First-principles data

At the HSE06 at r2SCAN's lattice level, Ta on Zr's site next to interstitial H in monoclinic ZrO2 (P21/c) (charge -1, C1 symmetry) shows a bond length H-Ta (at the defect) of 1.801 Å.